Computed values

Within HSE06, PdSe$_6$Ta$_2$ in C2/m is found to have a N(E) within ~0.4 eV of E$_F$ of 0.113 states/eV per atom.